Mo(110), with half a layer of O in threefold hollows (2×1), reaction H2 → H* + H* (with one H going to the surface's O), 1.12 nm² cell by r2SCAN+rVV10 (remark: not checked against measurements) → reaction energy to the adsorbed products, relative to the separated reactants -0.32 eV
*Ru(CH₂CHCHCH₂) → *Ru(CH₂CHCCH₂) + *H over Ru(10-15) by RPBE//rev-vdW-DF2 (remark: this method puts whole depositions too far uphill) → Δ_rE for separately adsorbed species 0.24 eV
TiN(111) capped by 1 ML O in the next-layer N positions, with one in three O bearing H, reaction O-H* + Ta(NMe2)5 → O-Ta(NMe2)4* + HNMe2 (Ta(NMe2)5 = pentakis(dimethylamido)tantalum), surface cell area 0.93 nm² by RPBE//r2SCAN+rVV10 (remark: not checked against measurements; crowded by its periodic images) → overall reaction energy, separated reactants to separated products 0.99 eV
hydroxylated monoclinic ZrO2(-111), with 4.5 bridging OH per nm², reaction MoCl5 → MoCl4* + Cl* at a full inhibitor layer of acetic acid (bound by AcOH + OH* → C2H3O2* + H2O; 4.5 per nm²), less one molecule per cell,, 1.33 nm² cell by r2SCAN+rVV10 (remark: not checked against measurements) → reaction energy to the adsorbed products, relative to the separated reactants -0.80 eV
the reaction MoOBr4* → MoOBr3* + Br* on Mo/Si-terminated tetragonal MoSi2(110) by rev-vdW-DF2 (remark: this method puts whole depositions too far uphill) → Δ_rE for separately adsorbed species -0.68 eV
the reaction SiBr3I* → SiBr3* + I* on Si-terminated NbSi2(10-12) by optB88-vdW//rev-vdW-DF2 (remark: not checked against measurements) → Δ_rE for separately adsorbed species -1.49 eV
reaction NH3* + I* → NH2* + HI* on Si-terminated ZrSi2(021) (axes c < a < b) by rev-vdW-DF2 (remark: not checked against measurements) → Δ_rE for separately adsorbed species 0.88 eV
OH* → H* + O* on O-precovered Rh(111) (11.9 O atoms/nm²), supercell area of 1.01 nm² by optB88-vdW//rev-vdW-DF2 (remark: not checked against measurements) → Δ_rE for separately adsorbed species 0.66 eV
hydrogen-passivated Ge(100)-2×1 surface with one hydrogen atom on each dimer atom, etch step (*Ge)2(*GeH)GeH + CF3(g) → (*Ge)2(*GeH)Ge• + CHF3(g) (CF3• taking H), cell area 1.28 nm² by HSE06-D3(BJ)//r2SCAN+rVV10 with a ωB97M-V cluster correction (remark: not checked against measurements) → overall reaction energy (isolated reactants to isolated products) -1.64 eV, reaction energy from separated reactants to adsorbed products -1.81 eV, desorption energy of the gas-phase product 0.16 eV
β-Si₃N₄(0001) surface with OH and NH densities of 6.0 and 6.0 nm⁻², respectively, reaction O-[C3H9Si]* + Hf(NMe2)4 → O-Hf(NMe2)3* + [C3H9Si]NMe2 (Hf(NMe2)4 = tetrakis(dimethylamido)hafnium) at a full inhibitor layer of (dimethylamino)trimethylsilane (bound by SiMe3(NMe2) + H* → SiC3H9* + C2H7N; 2.0 per nm²), surface cell area 1.50 nm² by r2SCAN+rVV10 (remark: not checked against measurements; the slab has a lower form) → reaction energy to the adsorbed products, relative to the separated reactants 1.01 eV, overall reaction energy, separated reactants to separated products -0.72 eV
Ge-terminated Si(001)-(2×1), clean apart from the reaction site, with Ge as the top atomic layer, reaction PH* → P* + H* (decomposition of an adsorbed fragment; the group's H moves to a surface Ge atom that is bonded to its site) bridging neighbouring atoms of two dimers in one row (Ge and Ge), 2.36 nm² supercell by r2SCAN+rVV10 (remark: not checked against measurements; other bonds change too; the path was followed in a higher electronic state; the surface rearranged as it relaxed) → energy of reaction -0.10 eV
*CH₃N(CH₃)CH₂CN(CH₃)CH₃ → *CH₃N(CH₂)CH₂CN(CH₃)CH₃ + *H over Co(0001) by rev-vdW-DF2 (remark: not checked against measurements) → Δ_rE for separately adsorbed species -0.10 eV